Compound; Case; Functional; Remark; Mean energy of the lowest majority-spin Ta d level in the conduction band (above the valence band edge) [eV]; Bottom of the lowest majority-spin Ta d level in the conduction band (above the valence band edge) [eV]; Top of the lowest majority-spin Ta d level in the conduction band (above the valence band edge) [eV]; Filling of the lowest majority-spin Ta d level in the conduction band [%]; Share on Ta of the lowest majority-spin Ta d level in the conduction band [%]
Ta-doped β-Ga2O3 (C2/m, 2.5% of Ga sites substituted, 9.5×10²⁰ cm⁻³); neutral dopant in a periodic supercell, site coordinated by 6 O, undoped r2SCAN lattice parameters, without SOC; TASK on r²SCAN geometries; not checked against measurements; 5.17; 5.16; 5.19; 0.0; 72